compound; case; functional; remark; result
phosphorus vacancy near the interface of HfO2 with the In-terminated (001) surface of InP; 8.0 Å into the InP from interface 1, the upper cation-terminated (001) face of InP against HfO2, at a site bonded to 4 In; HSE; "one site in one model; a metastable level; this method missed its lab check"; "transition level above valence band of InP (0/-1) 0.94 eV; transition level below conduction band of InP (0/-1) 0.38 eV; transition level above valence band of amorphous HfO2 (0/-1) 2.74 eV; transition level below conduction band of amorphous HfO2 (0/-1) 2.82 eV"
V_O near the Al2O3/InP(001) interface (In-terminated InP); 0.7 Å into the amorphous Al2O3 from interface 2, the lower cation-terminated (001) face of InP against Al2O3, at a site bonded to 2 Al + 1 In; TASK; "one site in one model; one charge is only metastable; a lower structure may be missing; the same calculation in HSE06 missed its lab check"; "transition level above valence band of InP (+2/+1) -0.36 eV; transition level above valence band of InP (+2/0) -0.28 eV"